Computed values

At the G0W0@ωB97X-D3(BJ)//ωB97X-D3(BJ) level, gaseous MnCl(CO) (name: carbonylchloromanganese) (remark: not checked against measurements) shows an electron binding energy of occupied level 13, numbered downward from the highest with degenerate levels taken together of 16.0 eV, an electron binding energy of occupied level 14, numbered downward from the highest with degenerate levels taken together of 16.1 eV, an electron binding energy of occupied level 15, numbered downward from the highest with degenerate levels taken together of 16.3 eV, an electron binding energy of occupied level 16, numbered downward from the highest with degenerate levels taken together of 19.3 eV, an electron binding energy of occupied level 17, numbered downward from the highest with degenerate levels taken together of 23.6 eV and an electron binding energy of occupied level 18, numbered downward from the highest with degenerate levels taken together of 34.8 eV.

According to G0W0@ωB97X-D3(BJ)//ωB97X-D3(BJ), gaseous Hf(OMe)4(NCMe) (name: (acetonitrile)tetramethoxohafnium) (remark: not checked against measurements) has an electron binding energy of occupied level 13, numbered downward from the highest with degenerate levels taken together of 16.9 eV, an electron binding energy of occupied level 14, numbered downward from the highest with degenerate levels taken together of 18.2 eV, an electron binding energy of occupied level 15, numbered downward from the highest with degenerate levels taken together of 21.2 eV, an electron binding energy of occupied level 16, numbered downward from the highest with degenerate levels taken together of 25.8 eV, an electron binding energy of occupied level 17, numbered downward from the highest with degenerate levels taken together of 29.2 eV and an electron binding energy of occupied level 18, numbered downward from the highest with degenerate levels taken together of 29.6 eV.

At the G0W0@ωB97X-D3(BJ)//ωB97X-D3(BJ) level, gaseous SiH(NEt2) (name: (diethylamido)hydridosilicon) shows an electron binding energy of occupied level 13, numbered downward from the highest with degenerate levels taken together of 19.6 eV.

At the G0W0@ωB97X-D3(BJ)//ωB97X-D3(BJ) level, gaseous Co(C2Me2)(CO)(NO) (name: (2-butyne)(carbonyl)(nitrosyl)cobalt) (remark: not checked against measurements; spin-contaminated) shows an electron binding energy of occupied level 13, numbered downward from the highest with degenerate levels taken together of 10.9 eV, an electron binding energy of occupied level 14, numbered downward from the highest with degenerate levels taken together of 14.8 eV, an electron binding energy of occupied level 15, numbered downward from the highest with degenerate levels taken together of 14.8 eV, an electron binding energy of occupied level 16, numbered downward from the highest with degenerate levels taken together of 15.0 eV, an electron binding energy of occupied level 17, numbered downward from the highest with degenerate levels taken together of 15.0 eV and an electron binding energy of occupied level 18, numbered downward from the highest with degenerate levels taken together of 15.1 eV.

According to G0W0@ωB97X-D3(BJ)//ωB97X-D3(BJ), gaseous Rh(C2H4)2 (name: bis(ethylene)rhodium) (remark: not checked against measurements) has an electron binding energy of occupied level 13, numbered downward from the highest with degenerate levels taken together of 19.3 eV and an electron binding energy of occupied level 14, numbered downward from the highest with degenerate levels taken together of 24.1 eV.

According to G0W0@ωB97X-D3(BJ)//ωB97X-D3(BJ), gaseous GaMe(hfac) (name: (hexafluoroacetylacetonato)(methyl)gallium) (remark: not checked against measurements) has an electron binding energy of occupied level 13, numbered downward from the highest with degenerate levels taken together of 15.5 eV, an electron binding energy of occupied level 14, numbered downward from the highest with degenerate levels taken together of 15.5 eV, an electron binding energy of occupied level 15, numbered downward from the highest with degenerate levels taken together of 15.5 eV, an electron binding energy of occupied level 16, numbered downward from the highest with degenerate levels taken together of 16.5 eV, an electron binding energy of occupied level 17, numbered downward from the highest with degenerate levels taken together of 16.5 eV and an electron binding energy of occupied level 18, numbered downward from the highest with degenerate levels taken together of 16.6 eV.

At the G0W0@ωB97X-D3(BJ)//ωB97X-D3(BJ) level, gaseous Mo(vtms)(CO)5 (name: pentacarbonyl(vinyltrimethylsilane)molybdenum) (remark: not checked against measurements) shows an electron binding energy of occupied level 13, numbered downward from the highest with degenerate levels taken together of 15.3 eV, an electron binding energy of occupied level 14, numbered downward from the highest with degenerate levels taken together of 15.3 eV, an electron binding energy of occupied level 15, numbered downward from the highest with degenerate levels taken together of 15.7 eV, an electron binding energy of occupied level 16, numbered downward from the highest with degenerate levels taken together of 15.9 eV, an electron binding energy of occupied level 17, numbered downward from the highest with degenerate levels taken together of 16.0 eV and an electron binding energy of occupied level 18, numbered downward from the highest with degenerate levels taken together of 16.5 eV.

At the G0W0@ωB97X-D3(BJ)//ωB97X-D3(BJ) level, gaseous MoBr2(CO) (name: dibromo(carbonyl)molybdenum) (remark: not checked against measurements) shows an electron binding energy of occupied level 13, numbered downward from the highest with degenerate levels taken together of 16.5 eV, an electron binding energy of occupied level 14, numbered downward from the highest with degenerate levels taken together of 17.1 eV, an electron binding energy of occupied level 15, numbered downward from the highest with degenerate levels taken together of 17.2 eV, an electron binding energy of occupied level 16, numbered downward from the highest with degenerate levels taken together of 17.6 eV, an electron binding energy of occupied level 17, numbered downward from the highest with degenerate levels taken together of 20.4 eV and an electron binding energy of occupied level 18, numbered downward from the highest with degenerate levels taken together of 23.5 eV.

According to G0W0@ωB97X-D3(BJ)//ωB97X-D3(BJ), gaseous MoF3(NH2) (name: amidotrifluoromolybdenum) (remark: not checked against measurements) has an electron binding energy of occupied level 13, numbered downward from the highest with degenerate levels taken together of 27.2 eV, an electron binding energy of occupied level 14, numbered downward from the highest with degenerate levels taken together of 35.5 eV and an electron binding energy of occupied level 15, numbered downward from the highest with degenerate levels taken together of 36.0 eV.

At the G0W0@ωB97X-D3(BJ)//ωB97X-D3(BJ) level, gaseous CrOF2 (name: difluorooxochromium) (remark: not checked against measurements) shows an electron binding energy of occupied level 13, numbered downward from the highest with degenerate levels taken together of 16.5 eV, an electron binding energy of occupied level 14, numbered downward from the highest with degenerate levels taken together of 16.7 eV, an electron binding energy of occupied level 15, numbered downward from the highest with degenerate levels taken together of 30.1 eV, an electron binding energy of occupied level 16, numbered downward from the highest with degenerate levels taken together of 30.7 eV and an electron binding energy of occupied level 17, numbered downward from the highest with degenerate levels taken together of 36.2 eV.

At the G0W0@ωB97X-D3(BJ)//ωB97X-D3(BJ) level, gaseous SnMe2(SiH3) (name: dimethyl(silyl)tin) (remark: not checked against measurements) shows an electron binding energy of occupied level 13, numbered downward from the highest with degenerate levels taken together of 22.3 eV.

At the G0W0@ωB97X-D3(BJ)//ωB97X-D3(BJ) level, gaseous Mo(PF3)3 (name: tris(trifluorophosphine)molybdenum) (remark: not checked against measurements) shows an electron binding energy of occupied level 13, numbered downward from the highest with degenerate levels taken together of 22.1 eV, an electron binding energy of occupied level 14, numbered downward from the highest with degenerate levels taken together of 37.7 eV and an electron binding energy of occupied level 15, numbered downward from the highest with degenerate levels taken together of 39.2 eV.

At the G0W0@ωB97X-D3(BJ)//ωB97X-D3(BJ) level, gaseous BCl2(OSiMe3) (name: dichloro(trimethylsiloxy)borane) shows an electron binding energy of occupied level 13, numbered downward from the highest with degenerate levels taken together of 15.7 eV, an electron binding energy of occupied level 14, numbered downward from the highest with degenerate levels taken together of 16.3 eV and an electron binding energy of occupied level 15, numbered downward from the highest with degenerate levels taken together of 19.1 eV.

According to G0W0@ωB97X-D3(BJ)//ωB97X-D3(BJ), gaseous CoF(CO)2 (name: dicarbonylfluorocobalt) (remark: not checked against measurements) has an electron binding energy of occupied level 13, numbered downward from the highest with degenerate levels taken together of 13.2 eV, an electron binding energy of occupied level 14, numbered downward from the highest with degenerate levels taken together of 13.6 eV, an electron binding energy of occupied level 15, numbered downward from the highest with degenerate levels taken together of 15.8 eV, an electron binding energy of occupied level 16, numbered downward from the highest with degenerate levels taken together of 16.2 eV, an electron binding energy of occupied level 17, numbered downward from the highest with degenerate levels taken together of 16.9 eV and an electron binding energy of occupied level 18, numbered downward from the highest with degenerate levels taken together of 17.1 eV.

At the G0W0@ωB97X-D3(BJ)//ωB97X-D3(BJ) level, gaseous IrH(PF3)3 (name: hydridotris(trifluorophosphine)iridium) (remark: not checked against measurements) shows an electron binding energy of occupied level 13, numbered downward from the highest with degenerate levels taken together of 18.9 eV, an electron binding energy of occupied level 14, numbered downward from the highest with degenerate levels taken together of 19.6 eV, an electron binding energy of occupied level 15, numbered downward from the highest with degenerate levels taken together of 19.8 eV, an electron binding energy of occupied level 16, numbered downward from the highest with degenerate levels taken together of 22.9 eV, an electron binding energy of occupied level 17, numbered downward from the highest with degenerate levels taken together of 38.7 eV and an electron binding energy of occupied level 18, numbered downward from the highest with degenerate levels taken together of 40.2 eV.

According to G0W0@ωB97X-D3(BJ)//ωB97X-D3(BJ), gaseous ClF2 (name: chlorine difluoride) (remark: not checked against measurements) has an electron binding energy of occupied level 13, numbered downward from the highest with degenerate levels taken together of 26.9 eV, an electron binding energy of occupied level 14, numbered downward from the highest with degenerate levels taken together of 27.9 eV, an electron binding energy of occupied level 15, numbered downward from the highest with degenerate levels taken together of 37.2 eV and an electron binding energy of occupied level 16, numbered downward from the highest with degenerate levels taken together of 37.6 eV.

At the G0W0@ωB97X-D3(BJ)//ωB97X-D3(BJ) level, gaseous SnH2Ph (name: dihydrido(phenyl)tin) (remark: not checked against measurements) shows an electron binding energy of occupied level 13, numbered downward from the highest with degenerate levels taken together of 15.4 eV, an electron binding energy of occupied level 14, numbered downward from the highest with degenerate levels taken together of 15.8 eV, an electron binding energy of occupied level 15, numbered downward from the highest with degenerate levels taken together of 16.2 eV, an electron binding energy of occupied level 16, numbered downward from the highest with degenerate levels taken together of 17.4 eV, an electron binding energy of occupied level 17, numbered downward from the highest with degenerate levels taken together of 19.5 eV and an electron binding energy of occupied level 18, numbered downward from the highest with degenerate levels taken together of 23.5 eV.

At the G0W0@ωB97X-D3(BJ)//ωB97X-D3(BJ) level, gaseous Nb(OEt) (name: ethoxoniobium) (remark: not checked against measurements) shows an electron binding energy of occupied level 13, numbered downward from the highest with degenerate levels taken together of 37.8 eV and an electron binding energy of occupied level 14, numbered downward from the highest with degenerate levels taken together of 39.2 eV.

According to G0W0@ωB97X-D3(BJ)//ωB97X-D3(BJ), gaseous SeO2F (name: fluorodioxoselenium) (remark: not checked against measurements) has an electron binding energy of occupied level 13, numbered downward from the highest with degenerate levels taken together of 17.5 eV, an electron binding energy of occupied level 14, numbered downward from the highest with degenerate levels taken together of 17.8 eV, an electron binding energy of occupied level 15, numbered downward from the highest with degenerate levels taken together of 18.3 eV, an electron binding energy of occupied level 16, numbered downward from the highest with degenerate levels taken together of 21.9 eV, an electron binding energy of occupied level 17, numbered downward from the highest with degenerate levels taken together of 22.6 eV and an electron binding energy of occupied level 18, numbered downward from the highest with degenerate levels taken together of 30.7 eV.

According to G0W0@ωB97X-D3(BJ)//ωB97X-D3(BJ), gaseous BF3(SMe2) (name: (dimethyl sulfide)trifluoroboron) has an electron binding energy of occupied level 13, numbered downward from the highest with degenerate levels taken together of 19.3 eV.

At the G0W0@ωB97X-D3(BJ)//ωB97X-D3(BJ) level, gaseous NtBu (name: tert-butylnitrene) (remark: not checked against measurements) shows an electron binding energy of occupied level 13, numbered downward from the highest with degenerate levels taken together of 22.5 eV, an electron binding energy of occupied level 14, numbered downward from the highest with degenerate levels taken together of 22.8 eV, an electron binding energy of occupied level 15, numbered downward from the highest with degenerate levels taken together of 24.0 eV, an electron binding energy of occupied level 16, numbered downward from the highest with degenerate levels taken together of 27.0 eV and an electron binding energy of occupied level 17, numbered downward from the highest with degenerate levels taken together of 28.1 eV.

At the G0W0@ωB97X-D3(BJ)//ωB97X-D3(BJ) level, gaseous CrOBr3 (name: tribromooxochromium) (remark: not checked against measurements) shows an electron binding energy of occupied level 13, numbered downward from the highest with degenerate levels taken together of 13.4 eV, an electron binding energy of occupied level 14, numbered downward from the highest with degenerate levels taken together of 13.4 eV, an electron binding energy of occupied level 15, numbered downward from the highest with degenerate levels taken together of 14.9 eV, an electron binding energy of occupied level 16, numbered downward from the highest with degenerate levels taken together of 15.1 eV, an electron binding energy of occupied level 17, numbered downward from the highest with degenerate levels taken together of 15.3 eV and an electron binding energy of occupied level 18, numbered downward from the highest with degenerate levels taken together of 24.3 eV.

At the G0W0@ωB97X-D3(BJ)//ωB97X-D3(BJ) level, gaseous TaCl4(NMe2) (name: tetrachloro(dimethylamido)tantalum) (remark: not checked against measurements) shows an electron binding energy of occupied level 13, numbered downward from the highest with degenerate levels taken together of 16.7 eV, an electron binding energy of occupied level 14, numbered downward from the highest with degenerate levels taken together of 17.1 eV, an electron binding energy of occupied level 15, numbered downward from the highest with degenerate levels taken together of 21.3 eV, an electron binding energy of occupied level 16, numbered downward from the highest with degenerate levels taken together of 24.1 eV, an electron binding energy of occupied level 17, numbered downward from the highest with degenerate levels taken together of 24.3 eV and an electron binding energy of occupied level 18, numbered downward from the highest with degenerate levels taken together of 25.1 eV.

At the G0W0@ωB97X-D3(BJ)//ωB97X-D3(BJ) level, gaseous Hmmp (name: 1-methoxy-2-methyl-2-propanol) shows an electron binding energy of occupied level 13, numbered downward from the highest with degenerate levels taken together of 19.0 eV.

At the G0W0@ωB97X-D3(BJ)//ωB97X-D3(BJ) level, gaseous MnCp(CO)(CNMe) (name: carbonyl(cyclopentadienyl)(methyl isocyanide)manganese) (remark: not checked against measurements; a ground state's spin is unsure) shows an electron binding energy of occupied level 13, numbered downward from the highest with degenerate levels taken together of 13.5 eV, an electron binding energy of occupied level 14, numbered downward from the highest with degenerate levels taken together of 14.1 eV, an electron binding energy of occupied level 15, numbered downward from the highest with degenerate levels taken together of 14.5 eV, an electron binding energy of occupied level 16, numbered downward from the highest with degenerate levels taken together of 16.7 eV, an electron binding energy of occupied level 17, numbered downward from the highest with degenerate levels taken together of 17.2 eV and an electron binding energy of occupied level 18, numbered downward from the highest with degenerate levels taken together of 17.3 eV.

At the G0W0@ωB97X-D3(BJ)//ωB97X-D3(BJ) level, gaseous Ru(O2CH) (name: (formato)ruthenium) (remark: not checked against measurements) shows an electron binding energy of occupied level 13, numbered downward from the highest with degenerate levels taken together of 29.6 eV and an electron binding energy of occupied level 14, numbered downward from the highest with degenerate levels taken together of 32.5 eV.

According to G0W0@ωB97X-D3(BJ)//ωB97X-D3(BJ), gaseous TaCl3Br (name: bromotrichlorotantalum) (remark: not checked against measurements) has an electron binding energy of occupied level 13, numbered downward from the highest with degenerate levels taken together of 25.1 eV.

At the G0W0@ωB97X-D3(BJ)//ωB97X-D3(BJ) level, gaseous As(OH)(OiPr)2 (name: hydroxydiisopropoxyarsine) shows an electron binding energy of occupied level 13, numbered downward from the highest with degenerate levels taken together of 15.0 eV, an electron binding energy of occupied level 14, numbered downward from the highest with degenerate levels taken together of 15.7 eV, an electron binding energy of occupied level 15, numbered downward from the highest with degenerate levels taken together of 16.8 eV, an electron binding energy of occupied level 16, numbered downward from the highest with degenerate levels taken together of 17.3 eV, an electron binding energy of occupied level 17, numbered downward from the highest with degenerate levels taken together of 18.9 eV and an electron binding energy of occupied level 18, numbered downward from the highest with degenerate levels taken together of 19.6 eV.

According to G0W0@ωB97X-D3(BJ)//ωB97X-D3(BJ), gaseous Hf(SiMe3)(OMe)3 (name: trimethoxo(trimethylsilyl)hafnium) (remark: not checked against measurements) has an electron binding energy of occupied level 13, numbered downward from the highest with degenerate levels taken together of 21.4 eV, an electron binding energy of occupied level 14, numbered downward from the highest with degenerate levels taken together of 21.9 eV, an electron binding energy of occupied level 15, numbered downward from the highest with degenerate levels taken together of 22.3 eV and an electron binding energy of occupied level 16, numbered downward from the highest with degenerate levels taken together of 30.1 eV.

According to G0W0@ωB97X-D3(BJ)//ωB97X-D3(BJ), gaseous TaF4(NHMe) (name: tetrafluoro(methylamido)tantalum) (remark: not checked against measurements) has an electron binding energy of occupied level 13, numbered downward from the highest with degenerate levels taken together of 22.6 eV, an electron binding energy of occupied level 14, numbered downward from the highest with degenerate levels taken together of 28.0 eV, an electron binding energy of occupied level 15, numbered downward from the highest with degenerate levels taken together of 36.0 eV and an electron binding energy of occupied level 16, numbered downward from the highest with degenerate levels taken together of 36.7 eV.

At the G0W0@ωB97X-D3(BJ)//ωB97X-D3(BJ) level, gaseous RuI3 (name: ruthenium triiodide) (remark: not checked against measurements) shows an electron binding energy of occupied level 13, numbered downward from the highest with degenerate levels taken together of 10.7 eV, an electron binding energy of occupied level 14, numbered downward from the highest with degenerate levels taken together of 10.9 eV, an electron binding energy of occupied level 15, numbered downward from the highest with degenerate levels taken together of 11.4 eV, an electron binding energy of occupied level 16, numbered downward from the highest with degenerate levels taken together of 11.9 eV, an electron binding energy of occupied level 17, numbered downward from the highest with degenerate levels taken together of 12.2 eV and an electron binding energy of occupied level 18, numbered downward from the highest with degenerate levels taken together of 12.2 eV.

At the G0W0@ωB97X-D3(BJ)//ωB97X-D3(BJ) level, gaseous YCl3(py) (name: trichloro(pyridine)yttrium) (remark: not checked against measurements) shows an electron binding energy of occupied level 13, numbered downward from the highest with degenerate levels taken together of 17.5 eV, an electron binding energy of occupied level 14, numbered downward from the highest with degenerate levels taken together of 17.7 eV, an electron binding energy of occupied level 15, numbered downward from the highest with degenerate levels taken together of 19.2 eV, an electron binding energy of occupied level 16, numbered downward from the highest with degenerate levels taken together of 22.0 eV, an electron binding energy of occupied level 17, numbered downward from the highest with degenerate levels taken together of 23.3 eV and an electron binding energy of occupied level 18, numbered downward from the highest with degenerate levels taken together of 25.7 eV.